PBEsol gives Ba3Lu2Se6 (space group I4/mmm, No. 139) a theoretical lowest direct bandgap of 1.139 eV.